the aqueous cleavage of the Si-N bond of SiF-NH at a corner of the cage Si4(NH)6, whose other corners bear H (a cluster model of silicon nitride) by water (helped by H3PO4), 3 further explicit waters, etchant at 1 mol/L, associative path | ωB97M-V/SMD//B3LYP-D4 (remark: this method missed its lab check; ωB97M-V's Si-N barriers are far below those from measured etch rates) | Gibbs free energy barrier at 25 °C (largest rise from the reactants or any preceding minimum): 23.0 kJ mol⁻¹ | log₁₀(k_TST/s⁻¹) per bond (25 °C, [etchant] = 1 M): 8.8 | log10 of the dilute-limit bimolecular TST rate constant per bond in M⁻¹ s⁻¹ at 25 °C: 8.8
zinc-blende BN, vanadium incorporated on the boron sublattice, charge-state-specific ground-state geometry | hybrid DFT (HSE06) (remark: not checked against measurements) | formation energy change ΔE_form of the defect in charge state 0 for a -1.5% hydrostatic change in cell volume: 418 meV | formation energy change ΔE_form of the defect in charge state 0 for a +1.5% hydrostatic change in cell volume: -408 meV | change in defect formation energy at -2% biaxial strain in the (001) plane, most favorable orientation, charge state 0: 857 meV | change in defect formation energy at +2% biaxial strain in the (001) plane, most favorable orientation, charge state 0: -858 meV | change in defect formation energy at -1% strain under uniaxial stress along [110] for charge state 0, most favorable orientation: 213 meV | change in defect formation energy at +1% strain under uniaxial stress along [110] for charge state 0, most favorable orientation: -220 meV
polar orthorhombic (Pca21) HfO₂, (101)-oriented layer strained biaxially by -2%, whole-crystal polarization flip by way of the tetragonal polymorph | HSE06 on r2SCAN+rVV10 geometries (remark: not checked against measurements) | energy barrier for polarization reversal: 72.9 meV per formula unit
Nb(SH)(g) + e⁻ → Nb(g) + SH⁻(g) | r2SCAN-D4//ωB97X-D3(BJ) (remark: not checked against measurements) | thermodynamic threshold energy at 0 K: 1.34 eV
rupture of the Si–N linkage of Si(NHSiH₃)₂F–NHSiH₃ (a molecular model of silicon nitride) on reaction with the F⁻ ion in water, explicit solvation by 3 further H2O, 1 mol dm⁻³ etchant, by an associative mechanism | PBE0-D3(BJ)/SMD//B3LYP-D4 (remark: this method missed its lab check; ωB97M-V's Si-N barriers are far below those from measured etch rates) | Gibbs free energy barrier at 25 °C (largest rise from the reactants or any preceding minimum): 90.3 kJ mol⁻¹ | log₁₀(k_TST/s⁻¹) per bond (25 °C, [etchant] = 1 M): -3.0
Al(C₂H₅)₂* + TaBr₅* -> Al(C₂H₅)₂Br* + TaBr₄* on Al-terminated Al₃Ta (110) | harmonic transition-state theory on RPBE//rev-vdW-DF2 | log₁₀(k_−1/s⁻¹), reverse step, per site with θ = 1 for each reacting adsorbate, T = 300 °C: -1.6
H₂O₂-induced oxidation in water of the Ge–Si linkage in a Ge(OH)₂F–SiH₃ cluster representing SiGe, 3 additional explicit water molecules, 1 M etchant, stepwise oxidation | ωB97M-V/SMD//B3LYP-D4 (remark: this method missed its lab check) | free energy of the pre-reaction complex with respect to the isolated reactants at 25 °C: 22.0 kJ mol⁻¹ | Gibbs energy at 25 °C of intermediate 1 (bond not yet cleaved) with respect to the infinitely separated reactants: 28.8 kJ mol⁻¹ | G(TS2) − G(separated reactants) for Ge–Si bond breaking with H transfer at 25 °C: 35.2 kJ mol⁻¹ | ΔG(separated reactants → intermediate 2) at 25 °C (bond cleavage with no replacement): -22.3 kJ mol⁻¹ | Gibbs energy of the third intermediate relative to the separated reactants (with the bond broken and nothing in its place, 25 °C): -40.7 kJ/mol | Gibbs energy of the fourth transition state relative to the separated reactants (Ge-O forms, O-O breaks and 3 H transfers, 25 °C): 54.8 kJ/mol
4H-SiC, aluminum–vacancy defect pair (Al_Si–v_C), 4H polytype, charge 0, spin 1/2, on the hexagonal site of C and the quasi-cubic site of Si, about Cs symmetry, nucleus: Si with 4 C at 1.88 Å, 3.01 Å from the atom with the most spin | r2SCAN on HSE06 geometries (remark: the isotropic part lacks core polarization) | isotropic part of the ²⁹Si hyperfine tensor: -29.3 MHz | anisotropic HF interaction constant b for ²⁹Si (defined by A∥ = a + 2b): -2.78 MHz
α-quartz SiO₂ (space group No. 154), fluorine–hafnium defect pair (F_O–Hf_Si), charge +1, C1 symmetry, local vibrational mode: the only one found about its light atoms, mainly a stretch of Si-F, in a phonon gap | PBEsol at r2SCAN's lattice (remark: its lab check passed, but had no case like this; further local modes may be missing) | harmonic wavenumber ν̃: 917 cm-1
uncovered (0001) face of cobalt, surface Co atom (bonded to 2 H and 9 Co; 0.1 Å above the adsorbate-free surface's top heavy atom) beside reacted AsH3 (split into As (on Co) and 3 × H (on Co)), surface concentration Γ = 1.19 nm⁻² | RPBE ΔSCF on r2SCAN+rVV10 geometries (remark: its lab check passed, but had no case like this; its calibration, in a metal, may not carry over; other products may be lower; about the mean of a spin-split line) | Co 2p3/2 core-level binding energy (CLBE, Fermi-level reference, aligned to one measured peak): 778.21 eV
B1 MgO with 2 substitutional Be on the Mg sublattice per 16-formula-unit supercell, lowest arrangement found, stress-free, space group Cc, pseudocubic axes a ≤ b ≤ c | DFT (PBEsol) (remark: the same calculation in r2SCAN+rVV10 missed its lab check) | frequency of the a-polarised soft phonon: 388 cm-1 | frequency of the b-polarised soft phonon: 347 cm-1 | soft-mode frequency (E ∥ c): 350 cm-1 | soft-mode dielectric strength normalised to the sum over all polar phonons (E ∥ a): 0.37 | soft-mode fraction of the ionic dielectric constant along b: 0.12 | c-axis soft-mode contribution normalized to the c-axis ionic dielectric constant: 0.12
Mn diffusion along the coincidence interface of Cu(111) with β-Si3N4(0001), domain-matched at 9:1 surface unit cells, 0° twist, Si₃N₄ carrying strains of -0.3% and -0.3% | RPBE (remark: the same calculation in r2SCAN missed its lab check; an idealized interface) | Mn–V pair migration energy along [1̄01] (Cu sites): 1.10 eV | Mn–V pair migration energy along [12̄1] (Cu sites): 1.10 eV | migration energy of the Mn interstitial or interstitialcy along [1̄01]: 1.41 eV | migration energy of the Mn interstitial or interstitialcy along [12̄1]: 1.41 eV
MeC(NMe)2* + CH₃OH* → MeC(NMe)(NHMe)* + CH₃O* on Ru(101̄1), HMe-amd: N,N'-dimethylacetamidine, Me-amd: N,N'-dimethylacetamidinate | rev-vdW-DF2 | r(O···H) of the scissile bond in the transition structure: 1.16 Å | N-H separation at the saddle point for the nascent bond: 1.35 Å | magnitude of the imaginary frequency at the transition state in the rigid-slab approximation: 657 cm-1 | net adsorbate charge at the transition state from Bader analysis: -0.71 e | zero-point energy correction to the forward activation energy: -0.12 eV
amorphous indium gallium zinc oxide with an atomic ratio of In:Ga:Zn = 2:1:1, O atom (bonded to 2 In and 1 Ga; 2.94 Å from the defect) at an O vacancy holding one H (charge +1; as H on metal; the missing O was bonded to 4 In; nearest metals In at 2.0 Å, In at 2.3 Å, In at 2.5 Å, In at 2.7 Å and In at 3.6 Å) | DFT (r2SCAN) (remark: such values missed their lab check; a learned potential made the glass) | ¹⁷O C_Q: 5.92 MHz | EFG asymmetry parameter η: 0.52
coherently strained Ti film on bare cubic TaN(100), 1-ML overlayer | r2SCAN+rVV10 (remark: depends on the slab's thickness, as the crystal is unstable; a soft, vacancy-free slab, unlike the real crystal; the slab's layers can slide, which moves energies by 0.2 eV) | work function, φ: 3.79 eV | nearest-neighbour distance between first-layer atoms and substrate N atoms: 2.09 Å | mean Bader charge per first-layer atom: 0.80 e | unsigned Hirshfeld spin moment per atom in the outermost layer: 0.73 μ_B | top-layer d-band center, εd − EF: 0.90 eV
wurtzite Al0.75Sc0.25N with Ca on 4.17% of the cation sites and Hf on 4.17% of the cation sites, stress-free, one quasi-random Al32Sc12Hf2Ca2N48 cell | r2SCAN+rVV10 | mass density: 3.735 g cm⁻³ | effective polar phonon frequency (⊥ c): 602 cm-1 | effective polar phonon frequency along c: 490 cm-1
slab of Si(110) whose top-layer atoms are each capped with one H, etch step (*Si)(*SiH)2SiH + HF(g) → (*Si)(*SiH)2SiF + H2(g) (HF replacing H), 1.25 nm² surface cell | HSE06-D3(BJ)//r2SCAN+rVV10 with a ωB97M-V cluster correction (remark: not checked against measurements) | E_ads = E(surface + reactant) − E(surface) − E(reactant): -0.11 eV | relative energy of the separated products (separated reactants = 0): -0.94 eV | relative energy of the adsorbed product state (separated reactants = 0): -0.98 eV | desorption energy of the gas-phase product: 0.04 eV
an O vacancy near the interface of amorphous SiO2 on amorphous InGaZnO4 (model 2), 5.4 Å into the amorphous SiO2 from interface 1, total charge 0, reaction: Si-Si + H2S → Si-SH + H-Si | HISS + transition-state theory with a kT/h prefactor (remark: one path at one site in one model; an end point may not be fully relaxed; not checked against measurements) | log10(kf/s⁻¹) with zero-point energy correction at 125 °C: -16.9 | log10(kf/s⁻¹) with zero-point energy correction at 400 °C: -4.5 | zero-point-corrected log10 of the reverse reaction rate in s⁻¹ at 125 °C: -10.4 | zero-point-corrected log10 of the reverse reaction rate in s⁻¹ at 400 °C: -0.7
CoCp2 adsorbed on bare Ti(0001), adsorbed without dissociation, 0.84/nm² | vdW-DF2 (remark: partly dissociated, with a bond stretched by over 18%) | shortest Co-Ti bond length between adsorbate and surface: 2.38 Å
gas-phase dissociative attachment (e + MoO(NH₂)₂ → NH₂ + MoO(NH₂)⁻) | PBE0-D3(BJ)//ωB97X-D3(BJ) (remark: not checked against measurements; a ground state's spin is unsure) | thermodynamic threshold energy at 0 K: 2.72 eV
the reaction Ni(iPr-dad)2* → Ni(CH3CH(CH3)NCHCNCH(CH3)CH3)(iPr-dad)* + H* on Si-terminated NiSi2(111), iPr-dad: 1,4-diisopropyl-1,4-diazabutadiene | RPBE//rev-vdW-DF2 (remark: this method puts whole depositions too far uphill) | energy of reaction with all species adsorbed separately: -1.00 eV
the gas-phase dissociation Rh(SiH3)(CO)2 → Rh(SiH3)(CO) + CO | ωB97M-V//ωB97X-D3(BJ) (remark: not checked against measurements) | D_0: 1.45 eV
amorphous indium gallium zinc oxide with an atomic ratio of In:Ga:Zn = 1:1:4, Ga atom (bonded to 4 O; 3.56 Å from the defect) at interstitial H (charge -1; as H on metal; nearest metals Zn at 1.7 Å, In at 2.0 Å, Zn at 2.4 Å, Zn at 3.1 Å and Ga at 3.3 Å) | DFT (r2SCAN) (remark: not checked against measurements; a learned potential made the glass; usually not the lowest form at this charge; without the cell's charged background, about 0.2 eV higher per unit of positive charge; with the core hole its sign may differ) | initial-state Ga 1s core-level shift (CLS) from the mean Ga binding energy in the defect-free film: 0.11 eV | initial-state ΔBE(Ga 1s) vs. the same atom without the defect: 0.03 eV
gas-phase reaction PbI₄⁻ → PbI₃ + I⁻ | ωB97M-V//ωB97X-D3(BJ) (remark: not checked against measurements) | dissociation energy D_0: 2.20 eV
clean (1̄11) face of ZrO₂ in the monoclinic phase, F atom (bonded to 2 Zr of the surface) of reacted SiF4 (split into F3Si (on O and Zr) and F (on Zr)), surface concentration Γ = 0.75 nm⁻² | HSE06 ΔSCF on r2SCAN+rVV10 geometries (remark: not checked against measurements; other products may be lower) | F 1s binding energy shift relative to F bonded to Si in gas-phase SiF₄: -5.50 eV
N occupying the oxygen site in amorphous 2:1:2 In-Ga-Zn oxide, oxygen position formerly bound to one zinc (1.98 Å) and two indium atoms (2.08, 2.09 Å) | HSE06 (relaxed in HSE06) (remark: a learned potential made the glass; not checked against measurements, and a related check on crystals missed; the RPA puts such levels lower in energy; one site in one model) | trap depth Ec − Et (+/-): 0.74 eV
ZrPtGe (space group No. 62), at the r2SCAN equilibrium geometry, lattice constants ordered b < a < c | DFT (r2SCAN) (remark: its Fermi surface is small, so slight doping could change this greatly) | average Fermi velocity: 3.40 ×10⁵ m/s
the bcc Mo(110) / 3.6 S atoms per nm² / bcc Mo(110) junction, listed from the bottom up, close-packed rows parallel | DFT (r2SCAN) (remark: an idealized interface) | net Bader charge of the S normalized to interface area: -3.8 e/nm²
amorphous InGaZnO₄ with 12.0 HBr nm⁻² adsorbed on the clean surface, removal of one surface atom as GaBr3(g), 1.16 nm² surface cell | r2SCAN+rVV10 (remark: not checked against measurements; a rebuilt layer, which a real surface needn't reach; an upper bound; one patch of a glass that a learned potential made) | ΔE_rem (minimum over sites found, any ligands supplied by the surface): 2.60 eV
an isolated pair of neutral Cl and La atoms, lowest electronic state found, spin-unrestricted | scalar-relativistic r2SCAN | ⟨S²⟩ value at R = 0.25 Å: 2.01 | ⟨S²⟩ value at R = 0.3 Å: 1.00 | ⟨S²⟩ value at R = 0.35 Å: 2.00 | ⟨S²⟩ value at R = 0.4 Å: 2.00 | ⟨S²⟩ value at R = 0.45 Å: 0.00 | ⟨S²⟩ value at R = 0.5 Å: 0.00
(001)-oriented polar orthorhombic Hf₀.₅Zr₀.₅O₂ (space group Pca2_1) between short-circuited (110)-oriented molybdenum electrodes, 8 cation planes thick, ordered alloy, bcc Mo strained to fit the film, abrupt single-domain model, polarization counted from cubic fluorite, with 1/2 O removed and 1/2 F added for each outermost cation at its top interface, at the top electrode | LDA on r2SCAN+rVV10 geometries (remark: the same calculation in r2SCAN+rVV10 missed its lab check; includes any change in the interface's bonding) | ΔφBn on switching P from pointing toward the electrode to pointing away from it: 0.05 eV
the gas-phase ion-pair formation e⁻ + CoH2Cl → CoH2⁺ (rearranged) + Cl⁻ + e⁻ | r2SCAN-D4//ωB97X-D3(BJ) (remark: not checked against measurements; a ground state's spin is unsure; a species has a lower, rearranged form) | thermodynamic threshold energy at 0 K: 6.82 eV